Computed values

According to r2SCAN on r2SCAN+rVV10 geometries, an F atom (bonded to N; one of 3 alike) of intact adsorbed NF3 on bare (101) surface of anatase TiO<sub>2</sub> (adsorbed at an areal density of 0.86/nm²) (remark: at best metastable, as a reacted form is lower) has a Bader atomic charge q(F) in the electronic ground state of -0.28 e.